Relaxed structures from a DFT study of Ge on Al's site at the threading mixed (a+c) dislocation in AlN (P63mc)

They can include metastable forms and reference structures, such as a clean host or a free molecule. Learned potentials proposed many of the starting structures, and made any amorphous part.

The defect in the dipole's cell (Al335GeN336, net moment 1 μB), relaxed in r2SCAN:
672
Lattice="18.421 -18.8895 1.8583 18.7425 18.8895 -2.6399 0 0 9.9566" pbc="T T T"
N 22.888 11.66 -1.553
N 16.705 11.738 -1.473
Al 27.485 7.252 -1.414
N 19.825 11.698 -1.431
N 15.295 14.493 -1.365
Al 25.933 9.865 -1.278
N 18.456 14.418 -1.252
N 21.545 14.379 -1.287
Al 24.436 7.213 -1.085
Al 13.5 9.935 -1.142
Al 26.071 4.582 -1.048
Al 15.114 7.2 -0.995
Al 22.872 9.876 -1.006
Al 24.454 12.527 -1.027
N 17.299 17.149 -0.968
N 20.378 17.098 -0.979
Al 18.263 7.213 -0.884
Al 21.37 7.204 -0.912
Al 16.655 9.917 -0.941
Al 19.785 9.896 -0.895
Al 15.137 12.648 -0.933
Al 16.841 4.513 -0.794
Al 19.965 4.518 -0.767
Al 23.042 4.522 -0.841
Al 18.294 12.6 -0.798
Al 21.398 12.572 -0.829
Al 24.851 1.854 -0.662
Al 27.893 2.032 -0.744
Al 34.471 0.995 -0.634
Al 31.315 1.432 -0.551
Al 18.69 1.819 -0.574
Al 21.778 1.819 -0.596
Al 16.943 15.331 -0.605
Al 20.055 15.285 -0.582
Ge 29.594 -0.544 -0.519
Al 23.596 -0.88 -0.373
Al 26.651 -0.793 -0.381
N 31.933 4.792 -0.339
Al 18.892 18.009 -0.278
Al 25.465 -3.571 -0.092
Al 9.438 0.45 -0.068
Al 33.4 3.732 -0.099
N 30.385 -4.308 -0.002
N 7.093 4.411 -0.011
Al 6.545 0.776 0.055
Al 3.486 0.867 0.061
Al 27.192 -6.255 0.203
Al 13.181 -3.678 0.232
Al 28.67 -3.503 0.173
N 28.948 4.73 0.291
N 8.836 7.095 0.312
Al 5.425 3.535 0.39
Al 30.546 3.906 0.521
N 10.376 4.265 0.486
N 27.428 7.283 0.465
N 10.408 9.908 0.471
Al 30.36 -6.147 0.563
N 8.712 -4.661 0.625
Al 8.618 3.43 0.606
N 25.888 9.897 0.607
Al 11.766 -6.365 0.701
Al 7.194 6.203 0.707
N 11.968 7.11 0.662
N 7.166 -7.268 0.783
N 26.055 4.568 0.831
N 24.412 7.218 0.801
N 13.522 9.936 0.775
N 32.653 -1.61 0.92
Al 29.015 6.448 0.874
N 15.13 7.188 0.918
N 22.846 9.893 0.886
N 24.403 12.568 0.86
Al 10.253 -9.009 0.965
Al 10.267 -3.871 0.988
N 13.684 4.407 0.969
N 18.273 7.206 1.02
N 21.368 7.201 0.983
Al 27.465 9.032 1.034
N 16.664 9.92 0.967
N 19.777 9.905 1.005
N 15.154 12.662 0.977
Al 32.236 -3.417 1.111
N 28.025 1.978 1.137
N 16.862 4.492 1.114
N 19.984 4.504 1.134
N 23.055 4.507 1.052
Al 10.364 6.119 1.051
N 18.281 12.619 1.105
N 21.365 12.599 1.068
Al 8.739 -6.409 1.194
N 5.811 -4.571 1.159
N 24.908 1.822 1.235
Al 11.939 8.965 1.207
N 29.628 -0.831 1.268
N 34.523 1.02 1.264
N 31.484 1.237 1.35
N 12.506 1.609 1.333
N 15.615 1.761 1.318
N 18.716 1.799 1.329
N 21.811 1.8 1.305
Al 25.984 6.358 1.3
N 20.005 15.319 1.319
N 16.9 15.354 1.301
Al 27.642 3.78 1.369
Al 13.56 6.254 1.424
Al 24.405 8.992 1.365
Al 13.519 11.773 1.371
N 7.789 -1.966 1.496
N 20.539 -0.908 1.539
N 23.625 -0.901 1.525
N 26.701 -0.843 1.508
Al 12.165 3.436 1.546
Al 22.932 6.307 1.543
Al 15.078 9.017 1.465
Al 22.903 11.657 1.535
N 4.716 -1.834 1.601
N 11.324 -1.328 1.634
N 14.361 -0.994 1.637
N 17.45 -0.918 1.573
Al 34.257 -0.807 1.607
Al 24.629 3.633 1.643
Al 16.719 6.312 1.601
Al 19.844 6.31 1.636
Al 18.222 9.011 1.583
Al 21.331 8.991 1.551
Al 16.691 11.721 1.597
Al 19.823 11.688 1.648
N 18.843 18.05 1.621
N 22.318 -14.39 1.713
N 19.202 -14.338 1.725
Al 7.373 -3.747 1.722
N 22.354 -3.618 1.744
Al 15.329 3.581 1.722
Al 15.258 14.446 1.696
N 19.254 -3.612 1.76
N 25.487 -3.596 1.816
Al 31.309 -0.556 1.796
N 9.413 0.483 1.794
Al 18.46 3.612 1.78
Al 21.56 3.61 1.756
N 33.372 3.758 1.771
Al 18.432 14.391 1.821
Al 21.531 14.358 1.796
Al 18.827 -17.978 1.944
N 16.154 -14.262 1.877
N 20.93 -11.687 1.874
N 24.078 -11.74 1.937
N 22.551 -9.021 1.942
N 20.945 -6.316 1.883
N 24.07 -6.323 1.929
N 16.182 -3.63 1.866
N 6.555 0.817 1.944
Al 23.401 0.919 1.944
Al 26.546 1.006 1.878
N 17.835 -11.639 1.967
N 19.433 -8.989 1.96
N 17.85 -6.302 1.962
Al 4.38 -3.643 1.975
Al 14.134 0.834 2.013
N 3.507 0.896 1.959
Al 17.208 0.898 1.995
Al 20.299 0.906 1.98
Al 29.79 1.861 2.032
Al 33.066 1.962 2.039
N 16.35 -8.964 2.124
N 25.694 -9.036 2.068
N 27.213 -6.283 2.112
N 13.156 -3.753 2.099
N 28.656 -3.54 2.062
Al 17.272 17.117 2.105
Al 20.35 17.072 2.096
Al 20.724 -15.297 2.213
N 14.78 -11.57 2.227
N 14.783 -6.331 2.181
Al 19.03 -1.801 2.214
Al 22.117 -1.799 2.192
Al 25.213 -1.76 2.203
Al 28.294 -1.689 2.212
Al 11.173 0.522 2.18
Al 17.655 -15.256 2.292
Al 15.956 -1.821 2.285
Al 9.488 -1.494 2.335
Al 6.335 -1.019 2.277
Al 3.231 -0.925 2.332
N 5.448 3.572 2.297
Al 19.369 -12.581 2.449
Al 22.47 -12.62 2.428
N 13.27 -8.952 2.439
Al 20.823 -4.506 2.385
Al 23.941 -4.498 2.413
Al 12.905 -1.963 2.395
N 30.371 3.693 2.372
Al 20.982 -9.903 2.515
Al 19.409 -7.197 2.527
Al 22.509 -7.213 2.503
N 30.408 -6.155 2.483
Al 17.748 -4.501 2.456
N 8.632 3.434 2.496
Al 16.312 -12.527 2.627
N 11.724 -11.558 2.65
Al 17.9 -9.875 2.615
Al 24.103 -9.936 2.564
Al 25.645 -7.209 2.615
N 11.714 -6.33 2.581
Al 27.102 -4.447 2.578
N 7.222 6.223 2.617
Al 16.35 -7.192 2.69
Al 14.723 -4.544 2.652
Al 8.188 1.59 2.652
Al 5.105 1.741 2.656
Al 2.023 1.801 2.658
Al 31.93 4.582 2.745
Al 27.246 -9.954 2.762
N 10.199 -8.975 2.847
N 10.141 -3.651 2.76
N 28.961 6.369 2.758
Al 14.846 -9.831 2.869
Al 28.799 -7.132 2.878
N 27.422 8.993 2.917
Al 13.304 -12.422 3.024
Al 13.298 -7.192 3.004
N 32.164 -3.453 2.985
N 10.419 6.121 2.973
N 8.682 -6.351 3.074
Al 11.702 -4.542 3.096
Al 30.424 -4.321 3.08
Al 7.096 4.372 3.052
N 11.973 8.955 3.124
N 27.534 3.676 3.247
N 25.931 6.317 3.187
Al 11.786 -9.824 3.253
N 13.587 6.24 3.335
N 24.369 8.972 3.255
N 13.543 11.784 3.288
Al 10.259 -7.232 3.443
N 12.146 3.447 3.439
Al 29.094 4.632 3.437
N 22.892 6.282 3.438
Al 8.807 7.083 3.372
N 15.095 9.016 3.376
N 21.312 8.984 3.448
N 22.887 11.661 3.425
N 34.21 -0.77 3.503
N 24.561 3.592 3.534
N 16.714 6.298 3.506
N 19.819 6.294 3.536
N 18.22 9.011 3.487
Al 10.38 9.904 3.533
N 16.703 11.742 3.506
N 19.824 11.7 3.548
N 7.274 -3.66 3.588
N 15.307 3.56 3.628
Al 10.422 4.293 3.572
Al 27.486 7.246 3.559
N 15.291 14.504 3.615
Al 8.829 -4.616 3.743
N 31.27 -0.579 3.665
N 18.426 3.587 3.683
N 21.512 3.579 3.655
Al 11.95 7.121 3.722
Al 25.934 9.864 3.701
N 18.454 14.422 3.727
N 21.545 14.38 3.692
N 18.855 -17.95 3.845
N 23.342 0.878 3.845
N 26.449 0.951 3.778
N 29.581 1.364 3.835
Al 13.499 9.937 3.836
Al 7.212 -7.246 3.881
N 4.313 -3.597 3.867
N 14.107 0.8 3.909
N 17.172 0.864 3.895
N 20.252 0.872 3.881
N 33.032 2.036 3.922
Al 26.075 4.585 3.929
Al 24.436 7.213 3.893
Al 32.631 -1.678 3.991
Al 13.66 4.45 4.03
Al 15.114 7.201 3.983
Al 16.654 9.919 4.038
Al 22.872 9.877 3.972
Al 24.453 12.527 3.951
Al 15.134 12.654 4.046
N 20.375 17.1 3.999
N 17.292 17.157 4.01
N 20.741 -15.269 4.116
N 18.987 -1.835 4.114
N 22.076 -1.834 4.093
N 25.171 -1.802 4.105
N 28.25 -1.688 4.098
N 11.154 0.554 4.056
Al 23.044 4.521 4.136
Al 18.262 7.214 4.094
Al 21.37 7.204 4.066
Al 19.784 9.897 4.083
Al 21.398 12.573 4.15
N 17.659 -15.228 4.188
N 15.914 -1.861 4.182
N 9.428 -1.384 4.239
N 6.277 -0.964 4.18
N 3.175 -0.879 4.232
Al 27.902 2.029 4.208
Al 16.841 4.513 4.184
Al 19.966 4.518 4.211
Al 18.293 12.602 4.181
N 19.366 -12.561 4.346
N 22.482 -12.596 4.33
Al 5.823 -4.592 4.257
N 20.793 -4.529 4.285
N 23.925 -4.521 4.32
N 12.884 -2.019 4.274
Al 34.493 0.977 4.348
Al 31.442 1.196 4.336
Al 24.862 1.851 4.304
N 20.977 -9.895 4.415
N 19.383 -7.207 4.424
N 22.501 -7.22 4.407
N 17.705 -4.531 4.351
Al 12.506 1.675 4.403
Al 15.597 1.792 4.393
Al 18.691 1.818 4.404
Al 21.781 1.819 4.38
Al 16.943 15.336 4.375
Al 20.055 15.286 4.397
N 16.29 -12.515 4.516
N 17.876 -9.871 4.508
N 24.115 -9.928 4.472
N 25.657 -7.215 4.528
N 14.661 -4.581 4.537
N 27.106 -4.46 4.488
Al 29.572 -0.493 4.45
N 8.138 1.653 4.543
Al 17.373 -17.042 4.572
N 16.304 -7.212 4.58
Al 7.735 -2.04 4.596
Al 20.514 -0.89 4.617
Al 23.596 -0.879 4.605
Al 26.66 -0.799 4.592
N 1.977 1.843 4.558
N 5.063 1.788 4.556
N 31.829 4.649 4.625
N 27.274 -9.961 4.679
Al 4.684 -1.866 4.678
Al 11.293 -1.21 4.73
Al 14.345 -0.952 4.713
Al 17.432 -0.894 4.651
Al 18.891 18.011 4.702
Al 19.236 -14.373 4.807
Al 22.338 -14.418 4.787
N 14.797 -9.859 4.758
N 28.829 -7.146 4.796
Al 19.238 -3.596 4.839
Al 22.332 -3.601 4.818
N 13.238 -12.506 4.902
N 13.239 -7.226 4.888
Al 25.457 -3.568 4.886
Al 9.439 0.451 4.91
Al 33.393 3.7 4.865
Al 16.196 -14.316 4.967
Al 24.072 -11.752 5.006
Al 20.942 -11.7 4.952
Al 19.44 -8.99 5.041
Al 22.544 -9.019 5.016
Al 17.852 -6.294 5.047
Al 20.935 -6.305 4.96
Al 24.051 -6.309 5.001
N 11.618 -4.625 4.965
N 30.377 -4.304 4.969
Al 16.179 -3.606 4.952
Al 6.545 0.777 5.033
Al 3.486 0.867 5.04
N 7.093 4.412 4.968
Al 17.861 -11.661 5.052
N 11.739 -9.865 5.134
Al 25.674 -9.033 5.136
Al 28.647 -3.484 5.096
Al 16.368 -8.976 5.216
Al 27.188 -6.257 5.184
Al 13.18 -3.679 5.211
Al 14.815 -11.633 5.33
N 10.202 -7.269 5.322
Al 14.802 -6.316 5.277
N 28.985 4.635 5.304
N 8.836 7.096 5.29
Al 5.425 3.536 5.369
N 27.436 7.256 5.436
N 10.408 9.912 5.45
Al 13.311 -8.976 5.534
Al 30.356 -6.138 5.539
N 10.376 4.266 5.465
N 8.711 -4.66 5.604
Al 8.618 3.43 5.584
N 11.968 7.111 5.64
N 25.894 9.887 5.585
Al 11.766 -6.365 5.681
Al 30.546 3.843 5.721
Al 7.194 6.204 5.686
Al 11.785 -11.612 5.751
N 7.166 -7.268 5.762
N 26.058 4.559 5.811
Al 29.016 6.405 5.846
N 24.416 7.213 5.78
N 13.522 9.94 5.753
N 24.405 12.564 5.838
Al 10.254 -9.01 5.947
N 32.639 -1.591 5.901
N 13.683 4.408 5.947
N 15.129 7.189 5.896
N 16.663 9.923 5.945
N 22.848 9.891 5.864
Al 10.267 -3.87 5.969
N 23.051 4.508 6.029
Al 10.364 6.12 6.029
N 18.272 7.207 5.998
N 21.368 7.202 5.961
Al 27.47 9.013 6.009
N 19.777 9.906 5.983
N 21.366 12.599 6.046
N 15.152 12.67 5.955
N 5.811 -4.571 6.138
Al 32.231 -3.412 6.095
N 27.938 1.943 6.088
N 16.862 4.493 6.092
N 19.982 4.505 6.112
N 18.28 12.622 6.083
Al 8.739 -6.409 6.173
N 31.42 1.375 6.223
N 24.882 1.823 6.207
Al 11.939 8.967 6.185
N 29.564 -0.559 6.319
N 34.486 1.037 6.254
N 12.505 1.609 6.311
N 15.614 1.761 6.297
N 18.712 1.799 6.307
N 21.802 1.801 6.282
Al 25.986 6.349 6.281
Al 24.407 8.989 6.343
Al 13.519 11.776 6.348
N 20.006 15.32 6.298
N 16.899 15.361 6.28
Al 27.621 3.734 6.362
Al 13.559 6.254 6.402
Al 15.078 9.018 6.443
N 17.323 -16.998 6.472
N 7.788 -1.966 6.475
N 20.535 -0.909 6.518
N 23.615 -0.901 6.506
N 26.666 -0.832 6.486
Al 12.165 3.437 6.524
Al 22.931 6.307 6.521
Al 21.331 8.991 6.529
Al 22.904 11.655 6.513
N 4.715 -1.834 6.579
N 11.322 -1.33 6.613
N 14.359 -0.995 6.615
N 17.448 -0.919 6.552
Al 34.257 -0.797 6.593
Al 24.62 3.633 6.62
Al 16.718 6.312 6.579
Al 19.843 6.311 6.614
Al 18.222 9.012 6.561
Al 16.689 11.725 6.575
Al 19.822 11.689 6.626
N 18.842 18.052 6.6
N 22.317 -14.389 6.691
N 19.197 -14.339 6.704
Al 7.373 -3.746 6.7
N 19.252 -3.614 6.739
N 22.353 -3.62 6.723
Al 31.324 -0.515 6.737
Al 15.328 3.581 6.7
Al 21.557 3.611 6.734
N 33.369 3.793 6.738
Al 15.256 14.455 6.678
N 16.18 -3.633 6.845
N 25.484 -3.593 6.794
N 9.413 0.483 6.772
Al 18.459 3.612 6.758
Al 18.431 14.394 6.8
Al 21.531 14.358 6.775
Al 18.832 -17.98 6.924
N 16.138 -14.273 6.854
N 20.928 -11.687 6.852
N 24.078 -11.739 6.915
N 17.828 -11.645 6.944
N 19.43 -8.991 6.938
N 22.55 -9.021 6.92
N 17.846 -6.307 6.941
N 20.944 -6.317 6.861
N 24.07 -6.323 6.906
N 6.554 0.817 6.923
N 3.504 0.896 6.938
Al 23.384 0.919 6.923
Al 26.477 0.999 6.87
Al 29.556 1.32 6.86
N 25.696 -9.031 7.047
Al 4.38 -3.643 6.953
N 28.659 -3.48 6.99
Al 14.133 0.834 6.992
Al 17.206 0.898 6.974
Al 20.293 0.906 6.959
Al 33.021 2.011 7.038
N 16.341 -8.978 7.104
N 27.219 -6.266 7.094
N 13.155 -3.756 7.078
Al 28.281 -1.64 7.134
Al 17.27 17.123 7.087
Al 20.35 17.073 7.076
Al 20.723 -15.297 7.191
N 14.76 -11.611 7.211
N 14.78 -6.337 7.161
Al 19.027 -1.802 7.193
Al 22.111 -1.801 7.171
Al 25.199 -1.765 7.182
Al 11.173 0.522 7.158
Al 17.651 -15.259 7.269
Al 15.955 -1.823 7.264
Al 9.486 -1.491 7.313
Al 6.335 -1.018 7.256
Al 3.23 -0.924 7.31
N 5.447 3.572 7.276
Al 19.367 -12.581 7.427
Al 22.469 -12.619 7.406
N 13.265 -8.967 7.417
Al 17.746 -4.505 7.435
Al 20.822 -4.507 7.363
Al 23.942 -4.499 7.391
Al 12.904 -1.966 7.374
Al 20.982 -9.903 7.493
Al 24.104 -9.933 7.542
Al 19.408 -7.199 7.506
Al 22.51 -7.213 7.481
N 30.406 -6.142 7.462
Al 27.121 -4.418 7.542
N 8.632 3.434 7.474
N 30.416 3.725 7.502
Al 16.31 -12.538 7.61
N 11.719 -11.591 7.625
Al 17.898 -9.879 7.593
Al 25.649 -7.2 7.593
N 11.714 -6.337 7.559
Al 14.722 -4.548 7.631
Al 8.188 1.59 7.63
Al 5.103 1.741 7.635
Al 2.019 1.802 7.637
N 7.222 6.223 7.595
Al 27.247 -9.952 7.74
Al 16.346 -7.201 7.668
N 10.142 -3.656 7.741
N 28.953 6.387 7.721
Al 14.836 -9.855 7.847
N 10.204 -8.989 7.827
Al 31.964 4.646 7.775
Al 28.8 -7.127 7.856
N 27.421 8.994 7.892
Al 13.282 -12.496 7.981
Al 13.296 -7.203 7.982
N 32.158 -3.433 7.969
Al 7.096 4.372 8.03
N 10.419 6.121 7.951
N 8.685 -6.357 8.052
Al 11.702 -4.548 8.075
Al 30.43 -4.312 8.064
N 11.974 8.955 8.102
Al 11.788 -9.849 8.232
N 27.522 3.657 8.227
N 25.933 6.315 8.169
N 24.37 8.971 8.233
N 13.587 6.239 8.313
N 13.546 11.781 8.264
Al 10.261 -7.242 8.42
N 12.146 3.447 8.417
Al 29.061 4.652 8.399
N 22.892 6.282 8.416
Al 8.807 7.083 8.351
N 15.096 9.014 8.354
N 21.312 8.984 8.426
N 34.21 -0.756 8.482
N 24.556 3.591 8.512
N 16.715 6.298 8.484
N 19.819 6.294 8.514
N 18.22 9.01 8.465
Al 10.38 9.903 8.512
N 7.275 -3.662 8.566
N 31.304 -0.491 8.624
N 15.307 3.56 8.607
N 21.51 3.579 8.633
Al 10.422 4.293 8.55
Al 8.829 -4.621 8.72
N 29.463 1.217 8.741
N 18.425 3.587 8.662
Al 11.95 7.12 8.7
N 18.844 -17.947 8.825
N 4.314 -3.598 8.845
N 23.337 0.878 8.826
N 26.43 0.954 8.778
Al 7.215 -7.253 8.859
N 14.107 0.8 8.887
N 17.171 0.865 8.873
N 20.251 0.872 8.86
N 33.009 2.072 8.919
N 28.24 -1.698 9.029
Al 32.633 -1.64 8.989
N 11.154 0.554 9.034
Al 13.66 4.45 9.008
N 20.74 -15.269 9.094
N 18.988 -1.834 9.092
N 22.077 -1.834 9.072
N 25.175 -1.805 9.086
N 17.657 -15.224 9.165
Al 5.825 -4.594 9.235
N 15.915 -1.86 9.16
N 9.429 -1.385 9.216
N 6.277 -0.965 9.158
N 3.175 -0.879 9.211
N 19.368 -12.56 9.323
N 22.482 -12.595 9.308
N 17.706 -4.53 9.328
N 20.795 -4.528 9.263
N 23.93 -4.521 9.299
N 12.885 -2.019 9.253
N 20.978 -9.894 9.393
N 24.116 -9.927 9.45
N 19.385 -7.206 9.402
N 22.503 -7.219 9.386
Al 12.506 1.675 9.381
Al 15.597 1.792 9.371
N 16.297 -12.507 9.496
N 17.879 -9.868 9.486
N 25.66 -7.211 9.505
N 14.662 -4.58 9.515
N 27.128 -4.446 9.463
N 8.137 1.653 9.521
N 1.975 1.844 9.535
N 5.063 1.788 9.534
Al 17.359 -17.036 9.554
N 16.306 -7.208 9.557
Al 7.736 -2.042 9.573
Al 17.432 -0.894 9.629
Al 20.515 -0.89 9.595
N 27.274 -9.961 9.656
N 14.802 -9.846 9.73
Al 4.685 -1.867 9.657
Al 11.293 -1.21 9.708
Al 14.346 -0.952 9.691
Al 19.236 -14.371 9.786
Al 22.338 -14.418 9.765
N 28.832 -7.147 9.774
Al 19.24 -3.595 9.817
Al 22.334 -3.601 9.797
Al 16.2 -14.306 9.948
N 13.246 -12.476 9.854
Al 20.943 -11.7 9.931
N 13.241 -7.224 9.866
Al 20.937 -6.305 9.939
N 11.62 -4.625 9.944
Al 16.18 -3.605 9.929
Al 24.072 -11.751 9.984
Al 17.866 -11.656 10.032
Al 19.442 -8.988 10.02
Al 22.545 -9.019 9.994
Al 17.854 -6.291 10.024
Al 24.052 -6.309 9.98
N 11.741 -9.861 10.112
Al 25.675 -9.032 10.114
Al 16.372 -8.97 10.192
Al 14.819 -11.615 10.299
N 10.203 -7.268 10.299
Al 14.803 -6.314 10.254
Al 13.312 -8.973 10.511
Al 11.786 -11.61 10.726
N 17.317 -16.993 11.449
